{"formula": "α-cristobalite SiO2(101) with a single-silanol surface concentration of 4.9 × 10¹⁴ cm⁻²", "case": "reaction O-Ta(NMe2)4* + OH → O-Ta(NMe2)3(NMeCH2)* + H2O (hydrogen abstraction by a radical; following O-H* + Ta(NMe2)5 → O-Ta(NMe2)4* + HNMe2; the grafted Ta is bonded to one O of the surface), A_cell = 1.63 nm²", "xc": "r2SCAN+rVV10", "change in the cell's outward dipole (after the step, with any gaseous product gone, from the surface before the step) [e Å]": -0.04}
{"formula": "Si-O cleavage by H2F3⁻(aq) in a borosilicate glass model (cluster: Si(OH)3-OB(OH)3⁻)", "case": "3 added explicit waters, c(etchant) = 1 mol/L, along the associative path", "xc": "LC-ωPBE-D3(BJ)/SMD//B3LYP-D4", "remark": "this method missed its lab check; continuum solvation is poor at so high a charge", "Gibbs energy of the reactant complex relative to the separated reactants (25 °C) [kJ/mol]": 1.9, "Gibbs energy of the first transition state relative to the separated reactants (Si-F forms, 25 °C) [kJ/mol]": 51.4, "Gibbs energy of the first intermediate relative to the separated reactants (adduct, 25 °C) [kJ/mol]": 44.0, "Gibbs energy of the second transition state relative to the separated reactants (H transfer, 25 °C) [kJ/mol]": 40.4, "Gibbs energy of the second intermediate relative to the separated reactants (adduct, 25 °C) [kJ/mol]": 25.7, "Gibbs energy of the third transition state relative to the separated reactants (Si-O breaks, 25 °C) [kJ/mol]": 31.2}
{"formula": "OH-terminated β-Ga2O3(010) with 5.8 terminal and 5.8 bridging hydroxyls per nm²", "case": "C atom (in C6H18N3Zr; bonded to 3 H and N; one of 6 alike) of the adsorbed product of the step O-H* + Zr(NMe2)4 → O-Zr(NMe2)3* + HNMe2, at a coverage of 0.73/nm²", "xc": "PBEsol ΔSCF on r2SCAN+rVV10 geometries", "remark": "its lab check passed, but had no case like this; the product may have lower forms", "core-level C 1s binding energy (from the vacuum level of the adsorbate-free surface, calibrated to one measured line) [eV]": 290.11}
{"formula": "mono-F-terminated Si(100)-(2×1) (one F bonded to each dimer atom)", "case": "etch step (*O)2(*SiF)SiF + F(g) → (*O)2SiF2 + *SiF• (F• breaking the Si-Si dimer bond; O inserted in two of its back bonds), 1.18 nm² slab cell", "xc": "r2SCAN+rVV10", "zero-point correction to the reaction energy (from the separated reactants to the product) [eV]": 0.07}
{"formula": "MoCp(CO)2(NO) adsorbed on Mo(110) precovered with 4.6 O per nm²", "case": "slab cell with a surface area of 1.75 nm²", "xc": "r2SCAN+rVV10//rev-vdW-DF2", "remark": "the same calculation in rev-vdW-DF2 missed its lab check on clean surfaces; an adsorbed state may be short-lived; it may split as it lands", "change in adsorption energy from the clean surface (positive if weaker) [eV]": 0.13}
{"formula": "gas-phase dissociation La(NEtMe)2(OH)⁺ → La(NEtMe)2⁺ (rearranged) + OH", "xc": "ωB97M-V//ωB97X-D3(BJ)", "remark": "not checked against measurements", "dissociation energy at 0 K [eV]": 3.30}
{"formula": "O vacancy with added 2 F near the interface of SiO2 on relaxed Si0.25Ge0.75(001)", "case": "0.0 Å into the a-SiO2 from interface 1", "xc": "r2SCAN", "remark": "one site in one model; not checked against measurements", "passivation reaction energy (negative if exothermic) exchanging atoms with F2 molecules (Fermi level at mid-gap of Si0.25Ge0.75) [eV]": -8.39, "passivation reaction energy (negative if exothermic) from 2 HF, releasing H2 (Fermi level at mid-gap of Si0.25Ge0.75) [eV]": -2.75}
{"formula": "gas-phase dissociative ionization e⁻ + NiH(dmamp) → Ni(dmamp)⁺ + H + 2 e⁻", "case": "dmamp: 1-dimethylamino-2-methyl-2-propoxo", "xc": "B2GP-PLYP-D3(BJ)//ωB97X-D3(BJ)", "remark": "not checked against measurements", "thermochemical threshold energy at 0 K [eV]": 9.12}
{"formula": "an S vacancy with added Cl near the interface of amorphous HfO2 on monolayer WS2", "case": "1.5 Å into the monolayer WS2 from interface 1", "xc": "HSE06+D3(BJ)", "remark": "one site in one model; includes a wider rearrangement of the stack; its depth differs with its charge; not checked against measurements", "binding energy (positive if bound) relative to a free Cl atom (charge -1 before and after) [eV]": 3.51, "binding energy (positive if bound) relative to a free Cl atom (charge -2 before and after) [eV]": 4.14, "binding energy (positive if bound) relative to a free Cl atom (Fermi level at the CBM of monolayer WS2) [eV]": 4.06}
{"formula": "monoclinic indium gallium zinc oxide (InGaZnO4)", "sg": "P2/m, no. 10", "case": "Sn-Zn pair (SnGa–ZnGa), Ga and Zn ordered in rows, charge +1, spin 1/2, about C1 symmetry, nucleus: Zn with 4 O at 1.95 to 2.11 Å, part of the defect, 2.11 Å from the atom with the most spin", "xc": "HSE06", "remark": "the isotropic part lacks core polarization", "isotropic ⁶⁷Zn hyperfine coupling a [MHz]": -10.8, "axial ⁶⁷Zn hyperfine coupling b (A∥ = a + 2b) [MHz]": -0.48}
{"formula": "cubic AlSc", "sg": "Pm-3m, no. 221", "case": "Ar hopping between interstitial positions, p(Ar) = 1 bar, dilute-solution approximation, compound formation neglected", "xc": "r2SCAN + harmonic transition-state theory", "remark": "not checked against measurements; the whole cell distorts at a saddle, so it may depend much on the cell's size", "log10 of the permeability in atoms/(m s) (100 °C)": -95.3, "log10 of the permeability in atoms/(m s) (400 °C)": -45.7, "log10 of the permeability in atoms/(m s) (800 °C)": -22.6}
{"formula": "amorphous In-Zn oxide (In:Zn = 2:1)", "case": "O atom (neighbours In at 2.16 Å (which has 3 O), In at 2.20 Å (5 O), In at 2.21 Å (6 O), In at 2.44 Å (5 O); 2.79 Å from the defect) at an O vacancy with one H 3.3 Å away (charge 0; as H on metal; the missing O was bonded to 1 In and 2 Zn; the metals nearest to the vacant site are In at 2.0 Å, In at 2.0 Å, In at 2.6 Å, In at 2.7 Å and In at 3.8 Å)", "xc": "r2SCAN", "remark": "a learned potential made the glass; it may ionize in a larger cell; this form is never the stable one in HSE06", "net s spin on the atom (in its PAW sphere) [electrons]": 0.005, "net p spin on the atom (in its PAW sphere) [electrons]": 0.050}
{"formula": "orthorhombic iridium monosilicide (IrSi)", "sg": "Pnma, no. 62", "case": "Ar at a vacancy trap on the Si sublattice, Ar coordination: 6 Ir + 2 Si", "xc": "r2SCAN", "vibrational energy ħω of Ar in the fixed host (lowest of three modes) [meV]": 24, "vibrational energy ħω of Ar in the fixed host (middle of three modes) [meV]": 27, "vibrational energy ħω of Ar in the fixed host (highest of three modes) [meV]": 27}
{"formula": "oxygen interstitial (O_i) in amorphous In-Ga oxide with In:Ga = 1:5", "case": "at a site where it rests at charge 0 as a peroxide ion, with O bonded to Ga at 1.86 Å, Ga at 2.35 Å, and O bonded to Ga at 2.04 Å, Ga at 2.19 Å, In at 2.32 Å", "xc": "DD-PBE0", "remark": "a learned potential made the glass; not checked against measurements, and a related check on crystals missed; a single hole may be bound too weakly; one site in one model; includes a lasting rearrangement of the glass", "transition level below conduction band (0/-1) [eV]": 1.44, "transition level below conduction band (-1/-2) [eV]": 2.33, "transition level above valence band (0/-1) [eV]": 3.02, "transition level above valence band (-1/-2) [eV]": 2.12}
{"formula": "a-GaZnO (Ga:Zn = 1:1)", "case": "Zn atom (with a share of the trapped electrons; neighbours O at 1.95, 2.08 and 2.13 Å; nearest metal Ga at 2.40 Å; 1.39 Å from the defect) at an O vacancy (charge 0; the missing O was bonded to 2 Ga and 1 Zn; nearest metals Zn at 1.4 Å, Ga at 1.7 Å, Ga at 3.0 Å, Ga at 3.1 Å and Ga at 3.4 Å)", "xc": "HSE06 ΔSCF on r2SCAN geometries", "remark": "not checked against measurements; a learned potential made the glass", "core-level Zn 2p binding-energy shift (relative to its element's mean in the defect-free film) [eV]": -0.33}
{"formula": "aqueous reaction with reactants H2O and SiF(OH)2(GeH3) and products SiF(OH)3 and GeH4", "case": "pure water as a continuum only, non-dissociated solutes at 1 mol/L", "xc": "ωB97M-V/SMD//B3LYP-D4", "remark": "checked against only a few measurements", "Gibbs energy of reaction at 25 °C [kJ/mol]": -109.7, "electronic energy of reaction [kJ/mol]": -92.9}
{"formula": "MgO", "sg": "Fm-3m", "case": "vacancy of Mg, net spin 4 μB at charge +2 and 3 μB at charge +1", "xc": "r2SCAN", "remark": "the spin is unsure; one charge would lose its carrier to a band; depends on the cell's size; such values missed their lab check", "relaxation energy (charge +2, from the geometry of charge +1) [eV]": 0.43, "Huang Rhys factor (charge +2, from the geometry of charge +1)": 5.0, "effective phonon energy (charge +2, along the +2/+1 configuration coordinate) [meV]": 39, "relaxation energy (charge +1, from the geometry of charge +2) [eV]": 0.43, "Huang Rhys factor (charge +1, from the geometry of charge +2)": 5.0, "effective phonon energy (charge +1, along the +2/+1 configuration coordinate) [meV]": 46}
{"formula": "gas-phase ligand exchange MoH2Cp2 + Al(N(CH3)2)3 → MoH(N(CH3)2)Cp2 + AlH(N(CH3)2)2", "xc": "PW6B95-D3(BJ)//ωB97X-D3(BJ)", "remark": "not checked against measurements", "reaction enthalpy at 298 K [kJ/mol]": 115.4}
{"formula": "cubic Zn4SeS3", "sg": "P-43m, no. 215", "case": "C replacing Se (CSe), chemically ordered alloy", "xc": "r2SCAN with HSE06 band edges", "remark": "a further charge may be stable; a charge may not be stable", "highest stable charge [e]": 4}
{"formula": "an In vacancy near the interface of pseudomorphic In0.5Ga0.5As on InP(001)", "case": "2.2 Å into the In0.5Ga0.5As from interface 1, at a site bonded to 4 As, Fermi level at the VBM of In0.5Ga0.5As, against tetragonal In", "xc": "r2SCAN", "remark": "one site in one model; the defect moves or rebonds away from this site; not checked against measurements", "formation energy (charge +3) [eV]": 3.57, "formation energy (charge +2) [eV]": 3.44, "formation energy (charge +1) [eV]": 2.86}
{"formula": "wurtzite aluminium nitride", "sg": "P63mc, no. 186", "case": "Li-Sc pair (LiAl–ScAl), charge +1, spin 3/2, about Cs symmetry, nucleus: Li with 4 N at 1.99 to 2.11 Å, part of the defect, 2.11 Å from the atom with the most spin", "xc": "HSE06", "principal ⁷Li hyperfine value (smallest in size) [MHz]": 0.60, "principal ⁷Li hyperfine value (middle in size) [MHz]": 1.08, "principal ⁷Li hyperfine value (largest in size) [MHz]": -2.89}
{"formula": "zincite (zinc monoxide)", "case": "Ru replacing Zn (RuZn), charge state +2", "xc": "r2SCAN", "displacement of Ru from the lattice site [Å]": 0.33}
{"formula": "a free-standing (-111) film of 6 cation layers cut from monoclinic (P21/c) Hf0.5Zr0.5O2", "case": "Hf and Zr in alternate planes, bare, doped with 2 Sc for Hf and 1 O vacancy per 44 Å² cell, dopants in the middle layers", "xc": "r2SCAN+rVV10", "remark": "not checked against measurements; the k-mesh can miss a band edge", "ionisation energy (face with the higher vacuum level) [eV]": 6.89, "ionisation energy (face with the lower vacuum level) [eV]": 6.74, "electron affinity (face with the higher vacuum level) [eV]": 3.29, "electron affinity (face with the lower vacuum level) [eV]": 3.14, "calculated band gap (counting any surface states) [eV]": 3.60}
{"formula": "the aqueous cleavage of the Si-C bond of Si(OH)3-CF3 (a cluster model of a low-k film, as made or after a plasma) by F⁻", "case": "3 further explicit waters, etchant at 1 mol/L, associative path", "xc": "ωB97M-V/C-PCM//B3LYP-D4", "remark": "this method missed its lab check; the change with temperature is unreliable", "log10 of the Eyring rate per bond in s⁻¹ (80 °C, 1 mol/L of etchant)": 3.7}